Simulation summary

We ran GGA-PBEsol on orthorhombic Ag5Bi3Sb4 (space group Pmm2) and found that its DOS near EF (about ±0.4 eV) is 0.404 states/eV per atom.